{"formula": "Lu2Si2O7", "sg": "C2/m", "xc": "the study of doping limits (r2SCAN, against HSE06's band edges)", "depth of the n-type pinning level below the bottom of the conduction band [eV]": 0.75, "p-type pinning energy relative to the VBM [eV]": 1.46}
{"formula": "M-type LuTaO4", "sg": "C2/c", "case": "start: r²SCAN", "xc": "GW (G0W0@r2SCAN)", "theoretical electronic band gap [eV]": 6.35}
{"formula": "beta-silicon nitride", "case": "manganese-on-silicon substitution (Mn_Si)", "xc": "r2SCAN, against HSE06's band edges", "donor level below the CBM [eV]": 4.62, "energy of the defect's acceptor level (E_VBM = 0) [eV]": 2.04, "trap depth of the deepest defect level, relative to the nearest band edge [eV]": 2.49, "defect-related photoluminescence (PL) peak energy [eV]": 2.55, "classical capture barrier height in the configuration coordinate diagram [eV]": 2.23}
{"formula": "zinc blende ZnPo", "xc": "HSE06", "ΔE_f [eV atom⁻¹]": -0.40}
{"formula": "tetragonal YAu₂Si₂", "sg": "I4/mmm", "xc": "LDA", "calculated density [g/cm³]": 10.17, "energy above the convex hull of competing phases [meV per atom]": -16, "DOS at E_F [per eV per atom]": 0.24}
{"formula": "Zr2Ir", "sg": "I4/mcm", "xc": "LDA", "ΔE_f [eV atom⁻¹]": -0.67}
{"formula": "tetragonal Co₆AlSi", "sg": "P4/mmm", "case": "(100) surface plane", "xc": "r2SCAN", "γ_surf [J/m^2]": 2.14}
{"formula": "cubic TiW₃₁", "sg": "Fm3̄m", "case": "(211) surface plane", "xc": "r2SCAN", "γ_surf [J/m^2]": 3.73}
{"formula": "Mg3Au2Zn", "sg": "Cmmm", "xc": "r2SCAN", "ΔE_f [eV atom⁻¹]": -0.45}
{"formula": "CdZn4Te4Se", "sg": "Imm2", "case": "Cl on Se's site", "xc": "r2SCAN+rVV10, against HSE06's band edges", "donor level below the CBM [eV]": 0.27, "energy of the defect's acceptor level (E_VBM = 0) [eV]": 1.76, "trap depth of the deepest defect level, relative to the nearest band edge [eV]": 0.27}
{"formula": "rhombohedral Ra₇CaMn₄Fe₄O₂₄", "sg": "R3m", "xc": "r2SCAN", "maximum magnetic moment on an individual atom [μB]": 3.33, "μ_0M [T]": 0.62, "modulus of the electron spin polarization P(E_F) [%]": 100, "min(E_non-FM) − E_FM [meV per magnetic atom]": 9}
{"formula": "rhombohedral CrVO₃", "sg": "R3c", "xc": "r2SCAN+U+rVV10", "remark": "the magnetic order is undecided", "maximum magnetic moment on an individual atom [μB]": 2.37, "μ_0M [T]": 0.00, "min(E_non-FM) − E_FM [meV per magnetic atom]": -31}
{"formula": "cubic NiIrSi", "sg": "F4̄3m", "xc": "r2SCAN", "ΔE_f [eV atom⁻¹]": -0.58}
{"formula": "tetragonal Zn₄BeS₅", "sg": "I4̄m2", "xc": "r2SCAN+rVV10", "incompressibility [GPa]": 85}
{"formula": "Na2CrO4", "sg": "Cmcm", "xc": "G0W0@r2SCAN", "theoretical E_g^dir (G0W0+SOC) [eV]": 5.74, "theoretical minimum direct gap minus fundamental gap from G0W0 with spin-orbit coupling [eV]": 0.00}
{"formula": "monoclinic ZrSnF₆", "sg": "P2/c", "xc": "r2SCAN", "calculated density [g/cm³]": 4.81, "energy above the convex hull of competing phases [meV per atom]": -5, "cohesive energy per atom [eV atom⁻¹]": 5.21, "experimental value": "ZrSnF6 (phase not stated): density = 4.21 g/cm³ (298 K)"}
{"formula": "orthorhombic Ba₅In₄Te₄S₇", "sg": "Imm2", "case": "(010) surface plane", "xc": "r2SCAN", "γ_surf [J/m^2]": 0.20}
{"formula": "rhombohedral YZn₂FeTi₂(PO₄)₆", "sg": "R3", "xc": "r2SCAN+U", "remark": "the magnetic order is undecided", "maximum magnetic moment on an individual atom [μB]": 4.00, "μ_0M [T]": 0.13, "min(E_non-FM) − E_FM [meV per magnetic atom]": 0.0}
{"formula": "rhombohedral Ca₃CdFe₁₂Ti₁₆O₄₈", "sg": "R3", "xc": "r2SCAN+U", "remark": "the magnetic order is undecided", "net magnetic moment μ [μ_B/atom]": 0.60}
{"formula": "hexagonal MgNi₆Si₄", "sg": "P6̄m2", "case": "(202̄1) surface plane", "xc": "the study of adsorption in HSE06+D4 (starting from r2SCAN's structures)", "adsorption energy E_ads of CO calculated using HSE06 with the D4 dispersion correction [eV]": -1.953}
{"formula": "tetragonal Zr₃Ga", "sg": "P4₂/n", "xc": "r2SCAN", "V/N [A^3/atom]": 21.4}
{"formula": "CuAs2O6", "sg": "C2/m", "case": "(11-2) surface", "xc": "r2SCAN", "ionization energy [eV]": 6.99}
{"formula": "Mg4ZnSe5", "sg": "Cmc21", "xc": "HSE06", "theoretical electronic band gap [eV]": 3.39}
{"formula": "orthorhombic LiCa₂Cu₂", "sg": "Cmmm", "xc": "PBEsol", "V/N [A^3/atom]": 23.0}